DFT (r2SCAN) predicts that vanadium on the silicon sublattice at the Si-core Lomer dislocation in SiC [No. 216] (Burgers vector 1/2⟨110⟩, line along ⟨110⟩, glide plane (001), core structure: 5/7 ring, one defect per 12.3 Å of line) (remark: the crystal between the cell's cores is strongly sheared) has a nearest-neighbor distance of V in bulk, q = +1 of 1.92 angstrom and a net charge on the vanadium atom from Löwdin population analysis, for the bulk defect with total charge +1 of 1.18 e.